{"compound": "Co", "space_group": "P63/mmc", "system": "C migration by the interstitial mechanism, ferromagnetic, at the highest saddle for diffusion in three dimensions, C next to 4 Co", "method": "RPBE", "shortest C-Co distance [Å]": 1.73, "distance of C from the nearest ideal Co site [Å]": 1.37, "length of C's hop [Å]": 1.77}